crystal	symmetry	system	functional	remark	ionization potential (IP) [eV]
Zr2Sn3S3Se7	Cm	freestanding sheet, 1-layer	r2SCAN+D3(BJ)	doubtful	6.21